First-principles data

Crystal  System  Theory  Remark  Result
MoOCl₄* + SiH₃* → MoOCl₃* + SiH₃Cl* on Mo₅Si₃(110) (Si termination)  -  optB88-vdW//rev-vdW-DF2  this method puts whole depositions too far uphill; a bond is so stretched that an adsorbate may be little more than its pieces  reaction energy (each species adsorbed separately) -0.28 eV
gaseous MoCl6  name: molybdenum hexachloride  ωB97M-V//ωB97X-D3(BJ)  not checked against measurements  vertical ionization energy 11.15 eV
am-In₂O₃  In atom (bonded to 6 O; 3.87 Å from the defect) at an O vacancy holding one H (charge -1; as H on metal; the missing O was bonded to 3 In; nearest metals In at 1.8 Å, In at 1.9 Å, In at 2.2 Å, In at 3.5 Å and In at 3.5 Å)  r²SCAN  not checked against measurements; a learned potential made the glass; it may ionize in a larger cell; metals trap two of the electrons, and in HSE06 such forms are almost never as stable as charge +1; without the cell's charged background, about 0.2 eV higher per unit of positive charge; with the core hole its sign may differ  initial-state In 1s binding-energy shift (relative to its element's mean in the defect-free film) -0.10 eV; initial-state In 1s binding-energy shift (relative to the same atom without the defect) 0.02 eV
the gas-phase dissociative ionization e⁻ + In(OAc)3 → In(OAc)2 + OAc⁺ (rearranged) + 2 e⁻  -  ωB97M-V//ωB97X-D3(BJ)  not checked against measurements  thermochemical threshold energy at 0 K 11.83 eV